Computed values

compound  space group  method  heat of formation [eV per atom]
Ba3SrIr2O9  P-3m1, #164  PBEsol  -1.95
Ca2SnS2O2  Pbam, #55  MACE-MPA-0 (machine-learned potential)  -1.81